Formula & Space group & Theory & Cell volume per atom [Å³/atom] \\
\hline
TlHPO3 & P21/c & HSE & 16.3 \\